Computed values

Compound  Space group  Case  Method  Colour coordinate a*  b* component in CIE L*a*b* color space  Metric chroma (C*)  Flat-surface absorptance averaged over the solar spectrum [%]  Visible light transmittance of a film 10 nm thick [%]  Hyperbolic bandwidth [eV]
AuGeTe  Pmn21  wavelength: 633, thickness: 10  r²SCAN  -2  -1  2  49  18  0.09
Sc₂HfN₃  Immm  wavelength: 633, thickness: 10  PBEsol  11  -25  28  41  90  0.00
ZrS  P4/nmm  wavelength: 930, thickness: 10  r²SCAN  -2  6  7  39  39  0.00